Calculated properties

Q: What does PBEsol ΔSCF on r2SCAN+rVV10 geometries give for a surface Hf atom (bonded to 6 O, and to Co of the adsorbate; 1.1 Å below the adsorbate-free surface's top heavy atom) beside intact adsorbed CoCp(CO)2 on clean (-111)-oriented monoclinic HfO2 surface (at a coverage of 0.76/nm²) (remark: its lab check passed, but had no case like this; its calibration, in a metal, may not carry over; less sure, as electrons probably drifted into a level that the hole pulls down; less sure for a transition metal in a compound)?
A: The core-level Hf 4f7/2 binding energy (from the vacuum level of the adsorbate-free surface, calibrated to one measured line) is 21.25 eV.

Q: What does HSEsol give for palladium substituting for tin (PdSn) in tetragonal rutile tin(IV) oxide (most stable configuration of each charge state) (remark: not checked against measurements)?
A: The relaxation volume (charge -1, Fermi level at the valence band top) is -0.4 Å³ and the relaxation volume (charge -1, Fermi level at the conduction band bottom) is -8.9 Å³.

Task: estimate the DFT (r2SCAN) result for a Ga atom (neighbours O at 1.80, 1.84, 1.85 and 1.94 Å; nearest metal Ga at 2.96 Å; 2.4 Å from the defect) at interstitial H (charge +1; as a hydroxyl; nearest metals Ga at 2.3 Å, Ga at 2.4 Å, Ga at 2.4 Å, Ga at 2.5 Å and Ga at 2.9 Å) in Ga2O3 (amorphous) (remark: not checked against measurements; a learned potential made the glass; without the cell's charged background, about 0.2 eV higher per unit of positive charge; with the core hole its sign may differ).
Answer: initial-state Ga 1s binding-energy shift (relative to its element's mean in the defect-free film) 0.00 eV and initial-state Ga 1s binding-energy shift (relative to the same atom without the defect) 0.52 eV

Task: estimate the DFT (r2SCAN) result for Hg substituting for Zn at a c-type threading screw dislocation (TSD) in zinc monoxide (ZnO) (P63mc, hexagonal) (b = [0001], u = [0001], lowest-energy core of those found, linear defect density 1/(10.4 Å)) (remark: this method missed its lab check in Si).
Answer: binding energy to the dislocation (positive if they attract, Fermi level 0.1 eV above the valence band) 1.27 eV and binding energy to the dislocation (positive if they attract, Fermi level 1.17 eV above the valence band) 1.27 eV

Task: estimate the DFT (r2SCAN) result for interstitial oxygen near the interface of SiO2 on (001) Si under a biaxial tension of 1.5% (5.1 Å into amorphous SiO2 from interface 2, bonded to 1 O + 1 Si at charge 0 and to 2 Si at charge -2) (remark: one site in one model; the defect moves or rebonds away from this site; not converged with the cell's size; its depth differs with its charge; the same calculation in HSE06 missed its lab check).
Answer: transition level above valence band of Si (-1/-2) 0.41 eV

Task: estimate the HSE06-D3(BJ)//r2SCAN+rVV10 with a ωB97M-V cluster correction result for the etch step (*Si)3CH + Br(g) → (*Si)3C• + HBr(g) (Br• taking H) on 4H-SiC(000-1), with one H on each top C atom (0.98 nm² cell) (remark: not checked against measurements; on the hexagonally stacked one of this polytype's two terraces; without the halogen atom's spin-orbit coupling).
Answer: reaction energy (from the separated reactants to the separated products) 0.66 eV

Task: estimate the DFT (r2SCAN) result for tungsten monocarbide (WC) (P-6m2, hexagonal) (WC-type crystal, [0001] shear loading on (10-10), cell otherwise free to relax).
Answer: shear modulus (at small strain) 318 GPa

Task: estimate the BEEF-vdW on rev-vdW-DF2 geometries result for an ordered monolayer of the thiol C18H38S (R-SH → RS* + ½ H2, R = octadecyl) on clean β-Mo2N(001) (remark: not checked against measurements; r2SCAN+rVV10's magnetism here may be an artefact; the uncoated surface has a lower, rebuilt form; a small difference, which magnifies errors).
Answer: reaction energy per added molecule (on going from 3.69 to 5.54 per nm², negative if favourable) -2.0 eV

Task: estimate the r2SCAN+rVV10 result for the band of the symmetric C-H stretch of CH2 bonded to C and N (2 modes per cell) at the reacting site after the step O-H* + SiMe3(NEt2) → O-SiMe2(NEt2)* + CH4 on a-SiO2 (4.1 OH/nm²) (1.5 nm² surface cell) (remark: one small patch, and a learned potential made the glass; the product may have lower forms).
Answer: mean length of the stretching bonds 1.097 Å and Cartesian force constant between the bond's two atoms (along the bond) 28.6 eV/Å²

Task: estimate the HSE06-D3(BJ)//r2SCAN+rVV10 result for the reaction PH2* → PH* + H* (decomposition of an adsorbed fragment; the group's H moves to a surface C atom that is two bonds from its site) at two neighbouring top atoms (C-PH2 and bare C) on otherwise H-terminated (111) face of diamond (cell area 0.88 nm²) (remark: r2SCAN+rVV10 missed its lab check on barriers).
Answer: activation barrier 0.34 eV and reverse barrier 1.19 eV

Q: What does B2GP-PLYP-D3(BJ)//ωB97X-D3(BJ) give for the removal of CO from gaseous Cr(C2H4)(CO)5 to leave Cr(C2H4)(CO)4 (remark: not checked against measurements)?
A: The bond dissociation energy at 0 K is 1.62 eV.

Task: estimate the RPBE//rev-vdW-DF2 result for Pt(111) with adsorbed CH3NCH (remark: the same calculation in rev-vdW-DF2 missed its lab check).
Answer: formation energy (against CH4(g), NH3(g) and H2(g)) 2.76 eV

Q: What does TASK on r2SCAN+rVV10 geometries give for HfS2 in space group P-3m1 doped to 6.2×10²⁰ cm⁻³ with N on the S sublattice (2.08% of sites) (layered bulk, neutral dopants in a periodic supercell, undoped r2SCAN+rVV10 lattice parameters, without SOC) (remark: not checked against measurements)?
A: The Fermi level below the valence band edge (undoped host with as many holes in rigid bands) is 0.114 eV and the density of states at the Fermi level (undoped host with as many holes in rigid bands) is 5.5e+21 per eV per cm³.

Task: estimate the result of a mean-field microkinetic model on rev-vdW-DF2 (worse than guessing on published processes) for Ir growth on Ir(100) by thermal ALD with successive exposures to Ir(hexafluoroacetylacetonate)(CO)2, O3 and H2 (doses: 10 Pa for 2 s then 100 Pa for 10 s then 100 Pa for 10 s, with 5 s purges, hfac: hexafluoroacetylacetonate) (remark: this model missed its lab check; the model has no sink for the precursor's carbon, so any that stays limits growth; etching; that may be false, as this functional puts deposition too far uphill; the outcome rests on a by-product's vapour pressure, which is very unsure; etching may be this functional's error).
Answer: net Ir growth per cycle (400 °C) -4.2 atoms/nm²

Task: estimate the LC-ωPBE-D3(BJ)/SMD//B3LYP-D4 with no outer waters result for the reaction of [Ge(OH)6]²⁻ with C7H6O3 in water to give [Ge(C7H4O3)(OH)4]²⁻ plus 2 H2O (ligand, in any protonation state: salicylate) (remark: not checked against measurements, and ωB97M-V/SMD's mean absolute error on binding constants is 9.3 log units).
Answer: log10 of the equilibrium constant at 25 °C 14.4

Task: estimate the hybrid DFT (HSE06) result for a pair made of antisite zinc on the gallium sublattice and tin substituting for gallium (ZnGa–SnGa) in indium gallium zinc oxide (InGaZnO4) (P2/m, monoclinic) (cation-ordered structure, total magnetic moment 1 μB for q = +1 and 0 μB for q = 0) (remark: such energies were too low in their lab check).
Answer: vertical emission energy if radiative (electron capture at charge +1) 1.70 eV and vertical photoionization energy (hole release from charge +1) 1.32 eV

Q: What does RPBE//rev-vdW-DF2 give for the bond-breaking step that turns adsorbed CH3CH2CH2 into adsorbed CH3CHCH2 plus hydrogen adatom on Si/Ti-terminated Ti5Si3(0001) (remark: not checked against measurements; the program warned about an electronic state)?
A: The reaction energy (each species adsorbed separately) is -0.56 eV.

Task: estimate the ωB97X-V result for the product complex of the gas-phase protolysis RuHF4 + H2 → RuH2F3 + HF (quartet).
Answer: Ru-F distance (bond that the reaction breaks) 2.25 Å, Ru-F Mayer bond order (bond that the reaction breaks) 0.25, H-H distance (bond that the reaction breaks) 2.78 Å, H-H Mayer bond order (bond that the reaction breaks) 0.00, Ru-H distance (bond that the reaction forms) 1.66 Å and Ru-H Mayer bond order (bond that the reaction forms) 0.82

Task: estimate the RPBE on r2SCAN geometries result for yttrium substituting for aluminum (YAl) in IrAl intermetallic (Pm-3m, cubic) (remark: not checked against measurements).
Answer: solution energy (against bulk Y and bulk Al) 1.51 eV

Q: What does HSE06 ΔSCF on r2SCAN+rVV10 geometries give for an O atom (in O2; bonded to O, and to As of the surface) of reacted O3 (split into O2 (on As and Ga) and O (on As and Ga)) on bare (110) face of In0.5Ga0.5As (at a coverage of 0.69/nm²) (remark: its lab check passed, but had no case like this; the alloy is an ordered stand-in; other products may be lower; less sure, as electrons probably drifted into a level that the hole pulls down)?
A: The core-level O 1s binding energy (from the vacuum level of the adsorbate-free surface, calibrated to one measured line) is 536.59 eV.

Task: estimate the PBEsol on HSE06 geometries result for mercury substituting for silicon (HgSi) in β-trisilicon tetranitride (charge +1, spin 3/2, about C1 symmetry, nucleus: Si with 4 N at 1.71 to 1.74 Å, 1.74 Å from the atom with the most spin, the lower in isotropic coupling's size of 2 such) (remark: the ground state is unsure; the isotropic part lacks core polarization).
Answer: isotropic ²⁹Si hyperfine coupling a 7.02 MHz and axial ²⁹Si hyperfine coupling b (A∥ = a + 2b) -0.22 MHz

Q: What does r2SCAN on HSE06 geometries give for ruthenium substituting for germanium (RuGe) in tetragonal germanium(IV) oxide (charge 0, spin 1, about D2h symmetry, nucleus: O with 3 Ge at 1.87 to 1.92 Å, 3.46 Å from the atom with the most spin, mean of 4 alike)?
A: The quadrupole coupling eQVzz/h of ¹⁷O is 7.82 MHz and the net spin on the atom (in its Voronoi cell) is 0.002 electrons.

Q: What does PBEsol on r2SCAN geometries give for Bi at an Ta site in a-Ta50Si20N30 (sample mean, one value per site) (remark: not checked against measurements; a learned potential made the glass)?
A: The substitution energy (against bulk Bi and bulk Ta) is 3.53 eV.

Task: estimate the ωB97M-V//ωB97X-D3(BJ) result for the protolytic elimination of HN(CH3)2 from SiH3N(CH3)2 + PH3 to form PH2SiH3 in the gas phase.
Answer: reaction enthalpy at 298 K 33.9 kJ/mol, Gibbs energy of reaction at 100 °C and 1 bar 28.8 kJ/mol, Gibbs energy of reaction at 200 °C and 1 bar 27.2 kJ/mol, Gibbs energy of reaction at 300 °C and 1 bar 25.6 kJ/mol and Gibbs energy of reaction at 400 °C and 1 bar 23.9 kJ/mol